DFT results

[scalar-relativistic PBE0] an isolated pair of neutral Se and Bi atoms, lowest electronic state found, head-on collision, by centre-of-mass energy (remark: not checked against measurements): distance of closest approach (at 300 eV) = 0.960 Å, distance of closest approach (at 1000 eV) = 0.712 Å, distance of closest approach (at 3000 eV) = 0.518 Å
[r2SCAN+rVV10] amorphous SiO2 with one OH group per six Si atoms (Si36O75H6 model), reaction Si-O + HCl → Si-Cl + H-O of one molecule with one Si-O bond, at the saddle point, for one site chosen for a low-lying TS (bond length 1.64 Å, attacked Si neighbors: 4 O, leaving O neighbors: 2 Si, Si–O–Si angle: 125°) (remark: the glass is a bond-switching model; the highest of 2 saddles; a higher saddle may lie on the way): distance from the attacked Si to the leaving O = 1.76 Å, distance from the attacked Si to the molecule's Cl = 2.55 Å, distance from the molecule's Cl to the transferred H = 1.90 Å, distance from the leaving O to the transferred H = 1.02 Å
[rev-vdW-DF2//r2SCAN+rVV10] otherwise H-covered 4H-SiC(000-1) with bilayer steps, reaction SiH4(g) → SiH3* + H* (dissociative adsorption; SiH3 goes to the C atom and H to the Si atom) at an atom of a step's edge and a top atom bonded to it (bare Si and bare C), 2.62 nm² cell (remark: not checked against measurements): adsorption energy before reaction (negative if bound) = -0.33 eV, reaction energy (from the separated reactants to the product) = -2.94 eV
[r2SCAN meta-GGA] amorphous indium gallium oxide with an atomic In:Ga ratio of 3:1, In atom (bonded to 6 O; 3.21 Å from the defect) at an O vacancy (charge 0; the missing O was bonded to 1 In and 2 Ga; nearest metals Ga at 1.6 Å, Ga at 1.9 Å, In at 2.0 Å, Ga at 3.2 Å and In at 3.2 Å) (remark: not checked against measurements; a learned potential made the glass; with the core hole its sign may differ): initial-state In 1s binding-energy shift (relative to its element's mean in the defect-free film) = 0.21 eV, initial-state In 1s binding-energy shift (relative to the same atom without the defect) = -0.05 eV
[HSE06 on r2SCAN geometries] amorphous gallium zinc oxide with an atomic Ga:Zn ratio of 1:5, O atom (bonded to 4 Zn at 1.89 to 2.19 Å), quenched, defect-free, sample ID 1 (remark: such values missed their lab check; a learned potential made the glass): quadrupole coupling C_Q of ¹⁷O = -3.24 MHz
[DD-PBE0 on r2SCAN geometries] ordinary-density a-SiO2 from a bond-switching model, with one extra Al atom, charge state +3, EF at midgap, averaged over the lowest-energy site of each cell (remark: not checked against measurements; the glass is a bond-switching model): solution energy (against a free Al atom) = -1.20 eV
[PBE0-D3(BJ)//ωB97X-D3(BJ)] the gas-phase dissociative ionization e⁻ + CoF(CO)2 → Co(CO)2⁺ + F + 2 e⁻ (remark: not checked against measurements): thermochemical threshold energy at 0 K = 11.45 eV
[r2SCAN meta-GGA] amorphous In-Ga-Zn oxide (In:Ga:Zn = 10:1:1), O atom (bonded to 3 In at 2.06 to 2.18 Å), defect-free, quenched sample 3 (remark: such values missed their lab check; a learned potential made the glass; the sign means little, as η is near 1): quadrupole coupling C_Q of ¹⁷O = 4.52 MHz, field-gradient asymmetry η = 0.93
[r2SCAN meta-GGA] wurtzite Al0.67Sc0.33N alloyed with La at 16.7% of the cation sites, (0001)-oriented film at +3% biaxial strain, single Al24Sc16La8N48 special quasirandom structure (remark: the same calculation in HSE06 missed its lab check): calculated band gap (counting any defect levels) = 2.37 eV
[RPBE//rev-vdW-DF2] reaction AlH2(acac)* → AlH(acac)* + H* on Ru(0001), acac: acetylacetonate (remark: this method puts whole depositions too far uphill): reaction energy (each species adsorbed separately) = -0.01 eV
[LAK on r2SCAN geometries] amorphous indium gallium zinc oxide with an atomic ratio of In:Ga:Zn = 5:1:6, O atom (bonded to 1 In and 3 Zn; to 4 Zn without the defect; 2.62 Å from the defect) at interstitial H (charge -1; as H on metal; nearest metals Zn at 1.7 Å, Zn at 1.7 Å, Zn at 1.8 Å, In at 2.9 Å and Zn at 3.3 Å) (remark: such values missed their lab check; a learned potential made the glass; usually not the lowest form at this charge; includes a lasting rearrangement of the glass): quadrupole coupling C_Q of ¹⁷O = 3.23 MHz
[ωB97M-V//ωB97X-D3(BJ)] the gas-phase dissociation SeMe(NHMe)⁻ (in loosely held pieces) → Se(NHMe) + CH3⁻ (remark: not checked against measurements; the ion is at best metastable): dissociation energy at 0 K = 2.15 eV